Computed values

When rock-salt LuBi (Fm-3m) is calculated with r2SCAN+SOC (remark: The undoped crystal's own electrons and holes change the coefficient by 10 μV/K or more up to 10²¹ per cm³ at 300 K, up to 10²¹ at 600 K and up to 10²¹ at 900 K, and the second set's often at heavier doping and lower temperature too. Those values, of which some even have their sign reversed, hang on the overlap, and on giving electrons and holes the same relaxation time. r2SCAN can close a real gap. HSE06 gives these bands no gap), the ratio of electrical conductivity to relaxation time at 300 K without doping is 140 ×10¹⁸ per Ω m s, the ratio of electrical conductivity to relaxation time at 600 K without doping is 140 ×10¹⁸ per Ω m s and the ratio of electrical conductivity to relaxation time at 900 K without doping is 140 ×10¹⁸ per Ω m s. We ran HSE06+SOC on holes in Sr6YRh(BO3)6 (R-3) (remark: The holes are so heavy that they may hop rather than move in bands, which the calculation assumes) and found that its thermopower S with 1e+18 carriers/cm³ at 300 K is 740 μV K⁻¹, its thermopower S with 1e+19 carriers/cm³ at 300 K is 542 μV K⁻¹, its thermopower S with 1e+20 carriers/cm³ at 300 K is 342 μV K⁻¹ and its thermopower S with 1e+21 carriers/cm³ at 300 K is 131 μV K⁻¹. We ran r²SCAN on sodium metaborate (NaBO₂) (R3̄c) and found that its ΔE_hull is 0.0 meV atom⁻¹, its E_coh per atom is 5.67 eV/atom and its ρ_calc is 2.54 g cm⁻³. When it is measured, the density is 2.46 g/cm³ (hexagonal, 293 K). When O 1s in scheelite-type strontium molybdate (I4₁/a) (reference: IrO2, in space group 136) is calculated with r²SCAN, the binding energy with respect to the top of the valence band is 527.96 eV, the core-level ΔEb is -2.04 eV, the initial-state contribution to the core-level shift is -3.54 eV and the final-state contribution to the core-level shift is 1.50 eV. When In₂ZnSe₃S (P1) (at 600 kelvin) is calculated with r2SCAN+rVV10, the phonon frequency below which 50% of the heat is carried for a grain size of 100 nm is 39 cm-1 and the phonon frequency below which 90% of the heat is carried for a grain size of 100 nm is 73 cm-1. We ran r²SCAN on CoYGe₂ (Cmcm) and found that its largest phonon frequency in the Brillouin zone is 322 cm-1, its average phonon frequency is 169 cm-1, its Debye temperature from the mean phonon frequency is 325 K, its largest phonon band gap is 15 cm-1, its zero-point energy (ZPE) is 31.5 meV atom⁻¹ and its specific heat capacity at constant volume cV (T = 298 K) is 0.319 kJ/(kg K). When p-type carriers in HfSrSi₃O₉ (P6̄c2) is calculated with HSE06+SOC, the thermopower S with 1e+18 carriers/cm³ at 300 K is 704 μV K⁻¹, the thermopower S with 1e+19 carriers/cm³ at 300 K is 505 μV K⁻¹, the thermopower S with 1e+20 carriers/cm³ at 300 K is 307 μV K⁻¹ and the thermopower S with 1e+21 carriers/cm³ at 300 K is 113 μV K⁻¹. When NiP2S6 (C2) (at 300 K) is calculated with r2SCAN+rVV10, the lattice thermal conductivity along the a axis within a single 100 nm grain is 6.8 W/(m·K), the lattice thermal conductivity along the b axis within a single 100 nm grain is 6.4 W/(m·K) and the lattice thermal conductivity along the c axis within a single 100 nm grain is 1.6 W/(m·K). We ran r²SCAN on ordered In₀.₂₅Ga₀.₇₅N (Cm) (at 300 kelvin) and found that its phonon frequency below which 50% of the heat is carried is 85 cm-1 and its phonon frequency below which 90% of the heat is carried is 193 cm-1. We ran r²SCAN on β-Al₂Ca₃N₄ and found that its Fröhlich α (electrons) is 2.36, its electron polaron stabilization energy is 160 meV, its electron polaron effective mass is 2.2 m₀, its αh is 2.31, its hole polaron stabilization energy is 158 meV and its hole-polaron mass m_pol is 2.1 m₀. When Ni₄ZnO₅ (C2/m) (at 300 kelvin) is calculated with r2SCAN+U, the κL along a is 19 W/(m·K), the b-axis lattice thermal conductivity is 23 W/(m·K) and the lattice thermal conductivity along [001] is 19 W/(m·K). When aluminum telluride (Al₂Te₃) (Cc) is calculated with r2SCAN and r2SCAN+rVV10, the frequency of the highest polar LO mode is 371 cm-1. When gamma-lithium thiophosphate (at 600 kelvin) is calculated with r²SCAN, the cubic anharmonic force as a percentage of the harmonic force at classical thermal displacements is 28, the percentage contribution of four-phonon processes to the scattering of heat-carrying phonons is 24 and the percentage of κ_lat carried by phonon coherences is 14. We ran r²SCAN on Ba4La2RuSbO12 (C2/m) (at 300 K) and found that its lattice thermal conductivity along the a axis within a single 100 nm grain is 1.4 W/(m·K), its lattice thermal conductivity along the b axis within a single 100 nm grain is 1.4 W/(m·K) and its lattice thermal conductivity along the c axis within a single 100 nm grain is 1.3 W/(m·K). We ran r2SCAN+rVV10 on ordered ZnSnSb₀.₅As₁.₅ (C2) and found that its vibrational free energy at 50 K is 27 meV atom⁻¹, its vibrational free energy at 100 K is 22 meV atom⁻¹, its vibrational free energy at 200 K is -1 meV atom⁻¹, its vibrational free energy at 298 K is -34 meV atom⁻¹, its vibrational free energy at 600 K is -180 meV atom⁻¹ and its vibrational free energy at 1000 K is -434 meV atom⁻¹. When CoCaP₄O₁₂ (C2/c) is calculated with r2SCAN+U, the root-mean-square displacement of Ca along one axis at 298 K is 0.096 Å, the root-mean-square displacement of Co along one axis at 298 K is 0.088 Å, the root-mean-square displacement of P along one axis at 298 K is 0.089 Å and the root-mean-square displacement of O along one axis at 298 K is 0.119 Å.